[rev-vdW-DF2] reaction H2* → 2 H* on Ru/Si-terminated CsCl-type RuSi(110) precovered with 14.4 Si per nm², A = 0.97 nm²: H-H distance in the transition state (breaking bond) = 0.91 Å, magnitude of the transition state's imaginary frequency (rigid slab) = 658 cm-1, net Bader charge on the adsorbate in the transition state = -0.26 e, zero-point correction to the forward barrier = 0.01 eV
[rev-vdW-DF2] the reaction H2* → 2 H* on Al/Sc-terminated Al3Sc(111) precovered with 4.3 N(CH3)2 per nm², 1.16 nm² cell: H-H distance in the transition state (breaking bond) = 1.10 Å, magnitude of the transition state's imaginary frequency (rigid slab) = 1034 cm-1, net Bader charge on the adsorbate in the transition state = -0.77 e, zero-point correction to the forward barrier = -0.11 eV